Calculations on a (110) film of ZrAuGa (about 13 Å thick, with In for the outermost Ga) with r2SCAN yield a work function Φ of 4.16 eV.

With HSE06, we obtain for the (10-10) surface of LaAg3In2 in P63/mmc (4.1 Å film) a work function Φ of 3.75 eV.

With r²SCAN+SOC, we obtain for a (100) slab of Pt2AgGa2 in P4/mbm (11.1 Å film) a work function Φ of 4.94 eV.

Calculations on a (100) slab of SrAg2Bi2 in P4/nmm (4.7 Å film) with r2SCAN (remark: doubtful) yield a work function Φ of 3.60 eV.